{"compound": "Hf2MnPd", "space_group": "#123", "method": "r2SCAN meta-GGA", "DOS at EF with SOC [per eV per atom]": 0.57}
{"compound": "MgZrAu", "space_group": "#194", "method": "r2SCAN meta-GGA", "distance between the nearest zirconium and gold atoms [Å]": 2.78, "dNN(Mg–Mg) [Å]": 2.94}
{"compound": "BaWF6", "space_group": "#12", "method": "r2SCAN+U", "volumetric mass density [g/cm³]": 5.98}
{"compound": "Nb2V3B6", "space_group": "Cmmm", "method": "r2SCAN meta-GGA", "imaginary dielectric function ε2 (interband only) at 0.5 eV": 75, "imaginary dielectric function ε2 (interband only) at 0.75 eV": 39, "imaginary dielectric function ε2 (interband only) at 1 eV": 29, "imaginary dielectric function ε2 (interband only) at 1.25 eV": 26, "imaginary dielectric function ε2 (interband only) at 1.5 eV": 26, "imaginary dielectric function ε2 (interband only) at 2 eV": 21}
{"compound": "CoAu3Al6", "space_group": "#156", "method": "r2SCAN meta-GGA", "heat of formation [eV per atom]": -0.41}
{"compound": "Ti2Mo2Ni", "space_group": "I4/mmm", "method": "r2SCAN meta-GGA", "shear modulus G [GPa]": 88.4, "Young's modulus [GPa]": 230, "ν": 0.30, "volumetric mass density [g/cm³]": 7.78, "bulk modulus of elasticity [GPa]": 195, "universal anisotropy index A^U": 0.24}
{"compound": "CeMo2SbO9", "space_group": "#15", "method": "r2SCAN+U", "heat of formation [eV per atom]": -2.31}
{"compound": "YZr3Fe8", "space_group": "#160", "method": "r2SCAN meta-GGA", "dNN(Fe–Fe) [Å]": 2.51, "distance between the nearest zirconium and iron atoms [Å]": 2.93, "distance between the nearest yttrium and iron atoms [Å]": 2.97}
{"compound": "V5Fe5Si6", "space_group": "#38", "method": "r2SCAN meta-GGA", "average Bader charge of V [e]": 0.82, "average Bader charge of Fe [e]": -0.08, "average Bader charge of Si [e]": -0.62}
{"compound": "Tl2TeI2Br4", "space_group": "#87", "method": "HSE06 hybrid DFT", "theoretical bandgap energy [eV]": 2.27}
{"compound": "BaAlGe", "space_group": "#187", "method": "r2SCAN meta-GGA", "Ba 5d partial density of states at the Fermi level per eV per Ba atom": 0.76, "Al 3p partial density of states at the Fermi level per eV per Al atom": 0.32, "Ge 4s partial density of states at the Fermi level per eV per Ge atom": 0.019, "Ge 4p partial density of states at the Fermi level per eV per Ge atom": 0.17}
{"compound": "FePd6Pt2", "space_group": "#136", "method": "r2SCAN meta-GGA", "mean Fe Bader volume [Å³]": 10.1, "mean Pd Bader volume [Å³]": 14.7, "mean Pt Bader volume [Å³]": 17.2}
{"compound": "ordered ScSe0.2S0.8", "space_group": "#71", "method": "r2SCAN meta-GGA", "imaginary dielectric function ε2 (interband only) at 0.5 eV": 20, "imaginary dielectric function ε2 (interband only) at 0.75 eV": 6.0, "imaginary dielectric function ε2 (interband only) at 1 eV": 3.6, "imaginary dielectric function ε2 (interband only) at 1.25 eV": 2.6, "imaginary dielectric function ε2 (interband only) at 1.5 eV": 2.2, "imaginary dielectric function ε2 (interband only) at 2 eV": 2.0}
{"compound": "RhSnF6", "space_group": "#2", "method": "HSE06 hybrid DFT", "theoretical minimum direct energy gap [eV]": 3.07}
{"compound": "Na2PuSnTe4", "space_group": "#10", "method": "r2SCAN+rVV10", "occupation n_5s per Te atom": 1.7, "EF-referenced center of mass of the occupied Te 5s partial DOS [eV]": -10.66, "occupation n_5p per Te atom": 4.6, "EF-referenced center of mass of the occupied Te 5p partial DOS [eV]": -2.08}
{"compound": "CoPtNpO6", "space_group": "#163", "method": "r2SCAN+U", "Co spin moment magnitude (with SOC) [μ_B]": 2.61, "Np spin moment magnitude (with SOC) [μ_B]": 1.06, "total spin magnetization with SOC [μB per formula unit]": 3.93}
{"compound": "TiCuGe", "space_group": "Pnma", "method": "r2SCAN meta-GGA", "maximum ρλ over the transport axes [×10⁻¹⁶ Ω m²]": 25.7}
{"compound": "Cs2LiGdI6", "space_group": "Fm-3m", "method": "r2SCAN+rVV10", "paramagnetic Curie temperature θp [K]": -1.3}
{"compound": "KBaYSi2O7", "space_group": "#14", "method": "r2SCAN shifted to the HSE06 gap", "long-wavelength limit of the optical refractive index n∞": 1.69, "optical permittivity ε_opt": 2.85, "refractive index at a wavelength of 589 nm": 1.70, "Δn (long-wavelength limit)": 0.024, "birefringence Δn at 589 nm": 0.026, "Abbe no.": 61}
{"compound": "Zr12AgZn3", "space_group": "P4/mmm", "method": "r2SCAN meta-GGA", "λ at the reflectance dip [nm]": 390, "dip reflectivity R_dip [%]": 46}
{"compound": "TiV6Cr2", "space_group": "#12", "method": "r2SCAN meta-GGA", "occupation n_3d per Ti atom": 2.9, "EF-referenced center of mass of the occupied Ti 3d partial DOS [eV]": -1.48, "occupation n_3d per V atom": 4.0, "EF-referenced center of mass of the occupied V 3d partial DOS [eV]": -1.50, "occupation n_3d per Cr atom": 5.3, "EF-referenced center of mass of the occupied Cr 3d partial DOS [eV]": -1.58}
{"compound": "Cu4AgAu3", "space_group": "#139", "method": "r2SCAN meta-GGA", "intensity reflection coefficient at 450 nm [%]": 53, "intensity reflection coefficient at 550 nm [%]": 64, "intensity reflection coefficient at 633 nm [%]": 74, "intensity reflection coefficient at 650 nm [%]": 78}
{"compound": "NdZnIn", "space_group": "P63/mmc", "method": "r2SCAN meta-GGA", "CIELAB lightness": 71, "a*": 0.00, "b*": 2, "C* (CIELAB color)": 2}
{"compound": "ScTiCoRu", "space_group": "F-43m", "method": "r2SCAN meta-GGA", "imaginary dielectric function ε2 (interband only) at 3 eV": 24, "imaginary dielectric function ε2 (interband only) at 5 eV": 14}
{"compound": "Na2ZrPoO6", "space_group": "#148", "method": "HSE06 hybrid DFT", "theoretical bandgap energy [eV]": 2.65}
{"compound": "FrKF4", "space_group": "C2/c", "method": "r2SCAN meta-GGA", "average Bader charge of Fr [e]": 0.98, "average Bader charge of K [e]": 0.91, "average Bader charge of F [e]": -0.47}
{"compound": "LaAcMgO4", "space_group": "#63", "method": "r2SCAN shifted to the HSE06 gap", "long-wavelength limit of the optical refractive index n∞": 2.03, "optical permittivity ε_opt": 4.11, "refractive index at a wavelength of 589 nm": 2.06, "Δn (long-wavelength limit)": 0.070, "birefringence Δn at 589 nm": 0.072, "Abbe no.": 39}
{"compound": "Cu2AgZn2", "space_group": "#127", "method": "r2SCAN meta-GGA", "heat of formation [eV per atom]": -0.03}
{"compound": "La2Pt9Zn", "space_group": "Cmmm", "method": "r2SCAN meta-GGA", "DOS at the Fermi level [per eV per atom]": 0.43}
{"compound": "Nb5GaAs2", "space_group": "#140", "method": "r2SCAN meta-GGA", "DOS at the Fermi level [per eV per atom]": 0.45}
{"compound": "Mo2RhIr5", "space_group": "#38", "method": "r2SCAN meta-GGA", "mean Mo Bader volume [Å³]": 11.7, "mean Rh Bader volume [Å³]": 13.7, "mean Ir Bader volume [Å³]": 15.5}
{"compound": "Sc2RuGe2", "space_group": "#12", "method": "r2SCAN meta-GGA", "Sc 3d partial density of states at the Fermi level per eV per Sc atom": 0.77, "Ru 4d partial density of states at the Fermi level per eV per Ru atom": 0.64, "Ge 4s partial density of states at the Fermi level per eV per Ge atom": 0.015, "Ge 4p partial density of states at the Fermi level per eV per Ge atom": 0.21}